Q: What does PBE give for GaIn3Sb4 (Pmm2)?
A: The lowest q = 0 optical phonon frequency ν_opt (minus sign if imaginary) is -116.8 cm^-1.

Q: What does AM05 give for InSc6YN8 (Pm) (remark: doubtful: it includes the strain energy of another functional's geometry)?
A: The enthalpy of formation is -1.85 eV/atom.

Task: estimate the PBE result for Tl9Sb2AsS9 (P3m1) (under biaxial strain of +2% in the (11-20) plane).
Answer: electron effective mass m* 0.62 m_e

Task: estimate the r2SCAN result for TaGe (Fm-3m).
Answer: enthalpy of formation 0.10 eV/atom